First-principles data

* Rh_2/(2×1)-O/Mo(110) (θ_O = 0.5 ML, O at 3-fold hollow sites), most stable isomer identified, with any surface reaction: RPBE (remark: the same calculation in r2SCAN+rVV10 missed its lab check; may include a change of the surface itself; it reacts with the surface, and a lower structure may well be missing) binding energy per atom relative to isolated adatoms (positive = bound) 0.44 eV, E$_{form}$ per atom (vs. bulk metal) 0.42 eV, binding energy per atom relative to free atoms (positive = bound) 4.56 eV
* gas-phase dissociative ionization e⁻ + SiF(NMe2) → SiF + NMe2⁺ + 2 e⁻: CCSD(T)//ωB97X-D3(BJ) (remark: not checked against measurements; a ground state's spin is unsure; the ion is taken intact, though it has a lower isomer) 0 K thermochemical limit for the reaction 13.16 eV
* Ni in place of one Ru atom 4.2 Å below the Ru(0001) surface: RPBE on rescaled rev-vdW-DF2 geometries (remark: the same calculation in rev-vdW-DF2 missed its lab check on pure metals) E$_{sub}$ (Ni replacing Ru, vs. solid Ru and FM solid Ni) 0.29 eV
* a 6-atom Ag cluster on bare β-Si3N4(0001), lowest heaped or upright form: r2SCAN+rVV10 (remark: the surface is metastable, as it has a lower form) shortest Ag-Ag internuclear distance in the cluster 2.70 Å, d$_{min}$ to surface N 2.19 Å, overall charge state of the cluster from Bader charge analysis 1.18 e, net spin magnetization of the cluster by Hirshfeld partitioning 0.0 Bohr magnetons, E$_{adh}$ (vs. isolated cluster at its as-adsorbed geometry, positive if bound) 10.44 eV
* RuI3 adsorbed on Ru/Si-terminated CsCl-type RuSi(110): detailed balance with unit sticking on r2SCAN+rVV10//rev-vdW-DF2 (remark: the same calculation in rev-vdW-DF2 missed its lab check on binding energies) log10(k$_d$/s⁻¹) for desorption at 200 °C -37.8, log10(k$_d$/s⁻¹) for desorption at 300 °C -27.9, log10(k$_d$/s⁻¹) for desorption at 400 °C -20.9
* interstitial F in a non-crystalline In-Ga-Zn mixed oxide (In:Ga:Zn = 5:1:3 by moles of metal), E$_F$ = E$_{CBM}$, μ = ½E(F$_2$): HISS (remark: a learned potential made the glass; not checked against measurements) formation energy spread (1σ) over sites at charge -1 0.29 eV
* Co_2 cluster on α-cristobalite SiO$_2$(101) functionalized with F at 4.9 per nm², most stable configuration found, no reaction with the surface: r2SCAN+rVV10 (remark: this method missed its lab check; the flat form isn't level; the reference is hcp Co, though this method puts fcc lower) E$_{form}$ per atom (vs. bulk metal) 3.46 eV
* CHOH on the Sc/Si-terminated ScSi(010) surface (c < a < b setting): rev-vdW-DF2 q$_{Bader}$(ads) -1.12 e, ΔWF on adsorption, 1.16 nm² per adsorbate 0.26 eV, largest harmonic frequency of the adsorbed species 3367 cm^-1
* otherwise clean GaAs(111)A-2×2, reaction C2H5* → H* + C2H4(g) (β-hydride elimination; the group's β H atom goes to a surface Ga atom that is two bonds from its site) at two bonded surface atoms (Ga-C2H5 and bare As), surface supercell of 1.66 nm²: RPBE//r2SCAN+rVV10 (remark: not checked against measurements) reaction energy ΔE$_r$ to the isolated products 1.02 eV, reaction energy with products still adsorbed 1.13 eV, desorption energy of the volatile product -0.11 eV
* kotulskite (PdTe) (space group P63/mmc), r2SCAN structure: HSE06 + Boltzmann transport with a constant relaxation time (remark: the same calculation in r2SCAN missed its lab check on Hall coefficients for a constant mean free path; the mean Hall coefficient's sign depends on the scattering that is assumed) ordinary Hall effect (OHE) coefficient in a weak a-axis magnetic field at 295 K (negative for electrons) 1.88 ×10⁻¹⁰ m³/C, initial slope dρ_H/dB of the ordinary Hall resistivity at 295 K for B ∥ c (negative if electron-like) -1.35 ×10⁻¹⁰ m³/C, directional mean of the ordinary Hall coefficient for ω$_{cτ}$ ≪ 1 at 295 K (R$_H$ < 0 for electrons) 0.802 ×10⁻¹⁰ m³/C
* amorphous indium gallium zinc oxide with an atomic ratio of In:Ga:Zn = 2:1:1, O atom (bonded to 3 In and 1 Zn; 2.75 Å from the defect) at an O vacancy holding one H (charge -1; as H on metal; the missing O was bonded to 2 In and 2 Zn; nearest metals Zn at 1.5 Å, In at 2.1 Å, In at 2.2 Å, Zn at 2.4 Å and In at 3.4 Å): r2SCAN (remark: not checked against measurements; a learned potential made the glass; it may ionize in a larger cell; metals trap two of the electrons, and in HSE06 such forms are almost never as stable as charge +1; without the cell's charged background, about 0.2 eV higher per unit of positive charge; with the core hole its sign may differ) initial-state contribution to the O 1s binding energy shift from the average over O atoms in the defect-free film 0.30 eV, initial-state O 1s core-level binding energy shift relative to the same atom in the defect-free structure 0.20 eV
* clean (100) surface of TiN, RuO4 adsorbed on a full inhibitor layer of 1,3-dimethylimidazol-2-ylidene (bound by IMe → C5H7N2* + ½ H2; 3.4 per nm²), less one molecule per cell,, 1.78 nm² surface unit cell, gas-phase pressure of 10 Pa: transition-state theory on r2SCAN+rVV10 (remark: not checked against measurements; its electronic state is in doubt; with estimated vibrations) log10 of the equilibrium fractional coverage by the intact molecule at 250 °C, ignoring reactions 0.0
* a-In-Zn-O (cation ratio In:Zn = 1:1), In atom (bonded to 5 O and 1 H; to 6 O without the defect; 2.12 Å from the defect) at an O vacancy holding one H (charge +1; as H on metal; the missing O was bonded to 2 In and 1 Zn; nearest metals Zn at 1.9 Å, In at 1.9 Å, In at 2.1 Å, Zn at 3.4 Å and Zn at 3.5 Å): r2SCAN (remark: not checked against measurements; a learned potential made the glass; without the cell's charged background, about 0.2 eV higher per unit of positive charge; with the core hole its sign may differ) initial-state contribution to the In 1s binding energy shift from the average over In atoms in the defect-free film 0.54 eV, initial-state In 1s core-level binding energy shift relative to the same atom in the defect-free structure 0.73 eV
* aqueous-phase reaction of H2O with Si(OH)$_3$-SiH$_3$ (Si cluster model) that breaks the Si-Si bond, no further explicit waters, etchant at 1 mol/L, direct path with no adduct: DLPNO-CCSD(T)/CBS//B3LYP-D4 plus ωB97M-V/SMD solvation (remark: this method missed its lab check) Gibbs free energy barrier at 25 °C (largest rise from the reactants or any preceding minimum) 159.5 kJ mol⁻¹, log10 k (Eyring, per bond, k in s⁻¹, 25 °C, pure water) -15.2
* the aqueous equilibrium [Zn(C2H7O7P2)(H2O)4]⁺ ⇌ [Zn(C2H6O7P2)(H2O)4] + H⁺, ligand, in any protonation state: 1-hydroxyethane-1,1-diphosphonate: r2SCAN-D4/SMD//B3LYP-D4 with no outer waters and a literature proton hydration energy (remark: the same calculation in ωB97M-V/SMD missed its lab check; the method's mean absolute error on like measurements is 4.0 log units) acid dissociation exponent at 25 °C -0.8
* pyrite platinum diphosphide: RPBE//rev-vdW-DF2 (remark: not checked against measurements) ΔH$_f$(298 K) from Pt(s) and P(s, black), harmonic approximation -0.691 eV per atom